| Formula | Functional | Remark | Electronic energy of reaction [eV] | Gibbs free energy of reaction at 200 °C and 1 bar partial pressure of each gas [eV] | Gibbs free energy of reaction at 300 °C and 1 bar partial pressure of each gas [eV] | Gibbs free energy of reaction at 400 °C and 1 bar partial pressure of each gas [eV] |
|---|---|---|---|---|---|---|
| reaction MoBr4(g) + 4 SiH3Cl(g) → MoSi2(s) + SiBr4(g) + SiCl4(g) + 6 H2(g) | rev-vdW-DF2 | this method missed its lab check, putting depositions too far uphill | -4.12 | -5.21 | -5.40 | -5.59 |
| the reaction WCl5(g) + 5/2 HCOOH(g) → W(s) + 5/2 CO2(g) + 5 HCl(g) | optB88-vdW//rev-vdW-DF2 | this method missed its lab check, putting depositions too far uphill | 0.99 | -1.80 | -2.28 | -2.77 |